PBE0-D3(BJ)//ωB97X-D3(BJ) predicts that the gas-phase dissociative electron attachment e⁻ + Sn(tBu) → Sn⁻ + tBu (remark: not checked against measurements) has a 0 K thermochemical limit for the reaction of 0.43 eV. ωB97M-V//ωB97X-D3(BJ) predicts that dissociative electron attachment to gas-phase MoClBr yielding MoCl⁻ + Br (remark: not checked against measurements; a ground state's spin is unsure) has a 0 K thermochemical limit for the reaction of 2.14 eV. B2GP-PLYP-D3(BJ)//ωB97X-D3(BJ) predicts that the gas-phase dissociative ionization e⁻ + 2-C5F8 → CF3CFCCCF3⁺ + F + 2 e⁻ (parent molecule: octafluoro-2-pentyne) (remark: this method's mean absolute error is over its lab check's limit) has a 0 K thermochemical limit for the reaction of 13.65 eV. CCSD(T)//ωB97X-D3(BJ) predicts that the gas-phase ion-pair formation e⁻ + InH2(tBu) → InH2⁻ + tBu⁺ + e⁻ (remark: not checked against measurements) has a 0 K thermochemical limit for the reaction of 7.69 eV. r²SCAN-D4//ωB97X-D3(BJ) predicts that electron-impact polar dissociation of BCl gas to Cl⁻ + B⁺ (remark: not checked against measurements) has a 0 K thermochemical limit for the reaction of 10.45 eV. PBE0-D3(BJ)//ωB97X-D3(BJ) gives the gas-phase dissociative electron attachment e⁻ + SnCpMe3 → SnMe3⁻ + Cp (remark: not checked against measurements) a 0 K thermochemical limit for the reaction of 0.92 eV. CCSD(T)//ωB97X-D3(BJ) gives the electron-induced breakup of a free In(OH2) molecule into atomic indium, the H2O⁺ cation and 2 outgoing electrons (remark: not checked against measurements) a 0 K thermochemical limit for the reaction of 12.65 eV. ωB97M-V//ωB97X-D3(BJ) gives the gas-phase ion-pair formation e⁻ + SnHMe → SnH⁺ + CH3⁻ + e⁻ (remark: not checked against measurements) a 0 K thermochemical limit for the reaction of 9.53 eV. PBE0-D3(BJ)//ωB97X-D3(BJ) predicts that the gas-phase ion-pair formation e⁻ + HfCp2(OMe) → HfCp2⁺ + OCH3⁻ + e⁻ (remark: not checked against measurements) has a 0 K thermochemical limit for the reaction of 8.75 eV. B2GP-PLYP-D3(BJ)//ωB97X-D3(BJ) predicts that the gas-phase dissociative ionization e⁻ + SiEtCl2 → SiEtCl⁺ + Cl + 2 e⁻ (remark: not checked against measurements) has a 0 K thermochemical limit for the reaction of 11.67 eV. r²SCAN-D4//ωB97X-D3(BJ) gives the InCl2⁻ + OH channel of dissociative attachment to InCl2(OH) in the gas phase (remark: not checked against measurements) a 0 K thermochemical limit for the reaction of 0.13 eV. PBE0-D3(BJ)//ωB97X-D3(BJ) predicts that the gas-phase dissociative ionization e⁻ + NbOF → NbF⁺ + O + 2 e⁻ (remark: not checked against measurements) has a 0 K thermochemical limit for the reaction of 14.64 eV. B2GP-PLYP-D3(BJ)//ωB97X-D3(BJ) predicts that the reaction MoO2Cl2(g) + e⁻ → MoO2Cl⁺(g) + Cl(g) + 2e⁻ (remark: not checked against measurements) has a 0 K thermochemical limit for the reaction of 13.42 eV. B2GP-PLYP-D3(BJ)//ωB97X-D3(BJ) predicts that the gas-phase negative-ion formation process NbS + e⁻ → S⁻ + Nb (remark: not checked against measurements) has a 0 K thermochemical limit for the reaction of 3.57 eV. ωB97M-V//ωB97X-D3(BJ) predicts that the gas-phase dissociative electron attachment e⁻ + SiF2(OEt) → SiF2⁻ + OEt (remark: not checked against measurements; a structure keeps a stray imaginary mode) has a 0 K thermochemical limit for the reaction of 2.40 eV. r²SCAN-D4//ωB97X-D3(BJ) predicts that the gas-phase dissociative ionization e⁻ + Si(NHSiMe3) → Si + NHSiMe3⁺ (rearranged) + 2 e⁻ (remark: not checked against measurements) has a 0 K thermochemical limit for the reaction of 10.26 eV. r²SCAN-D4//ωB97X-D3(BJ) gives the gas-phase dissociative ionization e⁻ + Si(SiMe3)F2 → SiF2⁺ + SiMe3 + 2 e⁻ (remark: not checked against measurements) a 0 K thermochemical limit for the reaction of 12.01 eV. r²SCAN-D4//ωB97X-D3(BJ) predicts that the gas-phase dissociative electron attachment e⁻ + AlF3(OMe2) → AlF2(OMe2)⁻ (as loosely held pieces) + F (remark: not checked against measurements) has a 0 K thermochemical limit for the reaction of 5.99 eV. PBE0-D3(BJ)//ωB97X-D3(BJ) predicts that the SiCl3⁻ + NH2 channel of dissociative attachment to SiCl3(NH2) in the gas phase (remark: not checked against measurements) has a 0 K thermochemical limit for the reaction of 1.69 eV. ωB97M-V//ωB97X-D3(BJ) gives the TiF⁻ + NH3 channel of dissociative attachment to TiF(NH3) in the gas phase (remark: not checked against measurements; a ground state's spin is unsure) a 0 K thermochemical limit for the reaction of -0.10 eV. CCSD(T)//ωB97X-D3(BJ) predicts that the dissociative (e,2e) reaction of gas-phase GaFCl leading to neutral GaCl and the F⁺ ion (remark: not checked against measurements) has a 0 K thermochemical limit for the reaction of 20.40 eV. CCSD(T)//ωB97X-D3(BJ) gives the electron-attachment-induced cleavage of vapor-phase RhOBr into neutral RhBr and the atomic oxygen anion (remark: not checked against measurements; some of this molecule's thresholds have a large triples correction) a 0 K thermochemical limit for the reaction of 2.52 eV. ωB97M-V//ωB97X-D3(BJ) gives the electron-attachment-induced cleavage of vapor-phase NH2F into neutral NHF and the atomic hydrogen anion (remark: not checked against measurements) a 0 K thermochemical limit for the reaction of 3.05 eV. ωB97M-V//ωB97X-D3(BJ) predicts that the gas-phase dissociative ionization e⁻ + SiH3(OiPr) → SiH3⁺ + OiPr + 2 e⁻ (remark: not checked against measurements) has a 0 K thermochemical limit for the reaction of 12.73 eV.